Computed values

r2SCAN+U predicts that Mn7 O9 Pb2 (Imm2) (remark: the magnetic order is undecided) has a net magnetic moment of 0.28 μB per atom.
r²SCAN predicts that Na2Mn3Cl8 (C2/m) has a net magnetic moment of 0.00 μB per atom.
r2SCAN+U gives Ca5 Co3 O8 (F222) a net magnetic moment of 0.00 μB per atom.
HSE predicts that Cs2 O4 W1 (C2/m) has a net magnetic moment of 0.00 μB per atom.
r²SCAN gives UPtAs (Cc) a net magnetic moment of 0.93 μB per atom.
r²SCAN gives Ge2 Os2 Y1 (I4/mmm) a net magnetic moment of 0.00 μB per atom.
r2SCAN+U+rVV10 gives Br5 Mn1 Ti1 (P2/c) (remark: the magnetic order is undecided) a net magnetic moment of 0.00 μB per atom.
r2SCAN+U predicts that Fe9NbO16 (P21) has a net magnetic moment of 0.00 μB per atom.
r²SCAN gives Cl1 Eu1 Ga1 O2 (C2/m) (remark: the magnetic order is undecided) a net magnetic moment of 1.40 μB per atom.
r²SCAN predicts that NiB4 (Pnnm) has a net magnetic moment of 0.00 μB per atom.
r2SCAN+D3 predicts that MgF2·4H2O (C2/m) has a net magnetic moment of 0.00 μB per atom.
r2SCAN+rVV10 predicts that Al1 Cu3 S4 (P-43m) has a net magnetic moment of 0.00 μB per atom.
r2SCAN+rVV10 predicts that Cu1 S1 Se1 (P2_13) has a net magnetic moment of 0.00 μB per atom.
PBE0 predicts that BeSiO3 (Aem2) has a net magnetic moment of 0.00 μB per atom.
r2SCAN+rVV10 gives Cd1 Cs1 S1 Sb1 Te2 (Cmc2_1) a net magnetic moment of 0.00 μB per atom.
r²SCAN predicts that Mg1 Na3 Nb1 O5 (C2/m) has a net magnetic moment of 0.00 μB per atom.
r²SCAN predicts that Sm1 Tl1 Zn1 (P6_3/mmc) (remark: 4f moments left out) has a net magnetic moment of 0.00 μB per atom.
r²SCAN predicts that Bi1 Cu2 O10 Sr4 Tl1 (I4/mmm) (remark: the magnetic order is undecided) has a net magnetic moment of 0.05 μB per atom.
r²SCAN gives B1 Li1 Rh6 (R-3) a net magnetic moment of 0.00 μB per atom.
r2SCAN+rVV10 gives La2CdTe4 (I-42d) a net magnetic moment of 0.00 μB per atom.
HSE gives Cs3Sn2I2Cl5 (I4/mmm) a net magnetic moment of 0.00 μB per atom.
GGA-PBEsol predicts that Na1 Nb1 O2 (P6_3/mmc) has a net magnetic moment of 0.00 μB per atom.
r²SCAN gives Eu1 Ga1 O3 (Pnma) a net magnetic moment of 1.20 μB per atom.
r2SCAN+rVV10 predicts that C1 Cl1 Sc1 (C2/m) has a net magnetic moment of 0.00 μB per atom.